DFT results

Formula, Symmetry, Case, Method, Remark, Result
zinc-blende GaP, F-43m, Si on Ga's site next to Zn on Ga's site, hybrid DFT (HSE06), -, binding energy E_b (positive = bound) for Si_Ga⁺ + Zn_Ga⁻ → (Si_Ga-Zn_Ga)⁰ 0.37 eV
o-HfO₂, "Pca2₁, no. 29", Ta replacing Hf next to Mg replacing Hf, hybrid DFT (HSE06), -, binding energy E_b (positive = bound) for E_F = E_v + E_g/2 0.50 eV
hexagonal La2O3, P-3m1, Sr on La's site next to Zr on La's site, DFT (r2SCAN), -, binding energy E_b (positive = bound) for Sr_La⁻ + Zr_La⁺ → (Sr_La-Zr_La)⁰ 0.20 eV; binding energy E_b (positive = bound) for Sr_La⁻ + Zr_La⁻ → (Sr_La-Zr_La)²⁻ -0.03 eV
4H-SiC, -, vacancy on the C sublattice next to Cl replacing C, hybrid DFT (HSE06), Cl_C–v_C(-1) has rearranged away from the named sites, "binding energy E_b (positive = bound) for n-type limit, E_F = E_c 2.17 eV"
baddeleyite (ZrO₂), -, Cl replacing O next to C replacing O, hybrid DFT (HSE06), a level of C_O–Cl_O may be missing, "binding energy E_b (positive = bound) for E_F = E_v + E_g/2 -0.08 eV; binding energy E_b (positive = bound) for n-type limit, E_F = E_c 0.25 eV; binding energy E_b (positive = bound) for neutral defects 2.36 eV"
InGaZnO4, P2/m, "Sn on In's site next to interstitial F, an ordered alloy", PBE0, Sn_In–F_i(0) is lower with its parts further apart; Sn_In–F_i can rearrange into a lower defect; F_i can rearrange into a lower defect, binding energy E_b (positive = bound) for Sn_In⁺ + Fᵢ⁻ → (Sn_In-Fᵢ)⁰ 0.20 eV
ZnO, -, zinc divacancy, hybrid DFT (HSE06), the host may rearrange around v_Zn–v_Zn(-1), binding energy E_b (positive = bound) for V_Zn⁻ + V_Zn⁰ → (V_Zn-V_Zn)⁻ 1.42 eV
GaN, -, vacancy on the Ga sublattice next to C replacing N, hybrid DFT (HSE06), C_N–v_Ga(+2) can rearrange into a lower defect; C_N–v_Ga can rearrange into a lower defect, binding energy E_b (positive = bound) for E_F = E_v + E_g/2 1.96 eV